Formula; Space group; System; Functional; Remark; Electron effective mass [m_e]
Cd4MgHgBe2Te8; Imm2; +1.2% shear strain between [001] and [010]; r2SCAN meta-GGA; -; 0.13
ordered Sc0.5Al0.5N; #12; in the unit cell of InAlN2; r2SCAN meta-GGA; -; 0.42
Br4 Pb1 Tl2; #12; ε_[100] = -2.4%, uniaxial; GGA-PBEsol; -; 0.25
C2H4N2S2; #14; at p = 2 GPa; r²SCAN+D4; doubtful; 1.47